Computed values

compound & symmetry & method & result \\
\hline
BiGa$_{2}$RuO$_{8}$ & Cmmm, No. 65 & r²SCAN & mean combined spin moment of each Ru atom and the polarization it induces 0.92 μ_B \\
SrCaCuO2Br2 & I4mm & r²SCAN & mean combined spin moment of each Cu atom and the polarization it induces 0.63 μ_B \\
La2Mn2Si2N & C2/m & r²SCAN & mean combined spin moment of each Mn atom and the polarization it induces 3.61 μ_B \\
KOsH$_{2}$Br$_{8}$ & P$\bar{1}$, No. 2 & r2SCAN+rVV10 & mean combined spin moment of each Os atom and the polarization it induces 3 μ_B \\
FrFe$_{2}$Te$_{3}$ & Cmcm, No. 63 & r²SCAN & mean combined spin moment of each Fe atom and the polarization it induces 3.72 μ_B \\
Sr$_{3}$MnSi$_{2}$O$_{8}$ & P$\bar{3}$m1, No. 164 & r2SCAN+U & mean combined spin moment of each Mn atom and the polarization it induces 5 μ_B \\
Mg$_{2}$HfVO$_{6}$ & P1, No. 1 & r2SCAN+U & mean combined spin moment of each V atom and the polarization it induces 1 μ_B \\
BiCr2GeO8 & Cmmm & r²SCAN & mean combined spin moment of each Cr atom and the polarization it induces 2.5 μ_B \\
Gd$_{2}$GeBr$_{2}$ & P$\bar{3}$m1, No. 164 & r2SCAN+rVV10 & mean combined spin moment of each Gd atom and the polarization it induces 7 μ_B \\
MnTiO3 & Cmcm & r2SCAN+U & mean combined spin moment of each Mn atom and the polarization it induces 5 μ_B \\
Cs3TlCr2Br9 & P-3m1 & r²SCAN & mean combined spin moment of each Cr atom and the polarization it induces 3.5 μ_B \\
Fe(NH3)2C2O4 & C2/c & r2SCAN+U+rVV10 & mean combined spin moment of each Fe atom and the polarization it induces 4 μ_B \\
CrH$_{2}$F$_{2}$ & C2/m, No. 12 & r2SCAN+U+rVV10 & mean combined spin moment of each Cr atom and the polarization it induces 4 μ_B \\
ScVCu4Zn2 & P4/mmm & r²SCAN & mean combined spin moment of each V atom and the polarization it induces 1.19 μ_B \\
Cs$_{2}$EuI$_{4}$ & I4/mmm, No. 139 & r2SCAN+U & mean combined spin moment of each Eu atom and the polarization it induces 6.95 μ_B \\
BaMn$_{2}$(P$_{2}$O$_{7}$)$_{2}$ & P$\bar{1}$, No. 2 & r2SCAN+U & mean combined spin moment of each Mn atom and the polarization it induces 4 μ_B \\